First-principles data

Calculations on In2O3(111) (bixbyite phase, hydroxylated, 3.4 μ-OH/nm²) + 3.4 adsorbed HCl/nm² (in-plane supercell area: 1.78 nm2) with r²SCAN+rVV10 (remark: a rebuilt layer, which a real surface needn't reach; from a provisional projection) yield an average H–O ICOHP of added H bonded to 1 O of -9.02 eV and a mean ICOBI per H–O bond, added H with 1 O neighbours of 0.76.

Calculations on the surface formed by adsorbing HCl on bare rutile TiO2(110) at an areal density of 1.7 nm⁻² (in-plane supercell area: 1.15 nm2) with r²SCAN+rVV10 (remark: from a provisional projection; sensitive to the slab's thickness) yield an average H–O ICOHP of added H bonded to 1 O of -9.24 eV and a mean ICOBI per H–O bond, added H with 1 O neighbours of 0.75.

Calculations on initially bare monoclinic HfO2(-111), after adsorbing 3.1 HCl per nm² (1.31 nm² cell) with r²SCAN+rVV10 (remark: a rebuilt layer, which a real surface needn't reach; from a provisional projection) yield an average H–O ICOHP of added H bonded to 1 O of -9.08 eV and a mean ICOBI per H–O bond, added H with 1 O neighbours of 0.74.